With r2SCAN+rVV10, we obtain for Ba$_2$AgAu$_3$Bi$_4$ [P-4m2, #115] a bare intraband plasma frequency ħω_p of 3.87 eV, a smallest eigenvalue of the unscreened plasma frequency tensor of 2.19 eV, a lowest plasmon excitation energy of 10.69 eV, a solar-weighted absorptance of an optically thick sample of 48 %, a fraction of daylight transmitted by a 10-nm-thick film of 27 % and a hyperbolic spectral bandwidth Δ(ħω) of 0.00 eV.
With DFT-r2SCAN, we obtain for ScNb$_2$Zn$_6$ [P6/mmm, #191] a modulus of rigidity of 82.9 GPa, an E-modulus of 204 GPa, a Poisson ratio of 0.23, a mass per unit volume of 7.32 g/cm^3, a B of 125 GPa and a Ranganathan–Ostoja-Starzewski anisotropy index of 0.03.
Calculations on Cs$_3$Rb$_2$TlBr$_6$ [C2/m, #12] with r2SCAN+rVV10 yield a splitting of the top two valence bands of 0.63 eV.
With r2SCAN+rVV10 shifted to the HSE06 gap, we obtain for ZnPaBr6 [C2/m] a long-wavelength index of refraction of 1.93, an electronic contribution to the dielectric constant of 3.74, a real part of the complex refractive index at 589 nm of 1.98, a Δn(λ → ∞) of 0.074, an optical anisotropy Δn (589 nm) of 0.085 and a direct absorption onset at α = 1 μm⁻¹ of 4.40 eV.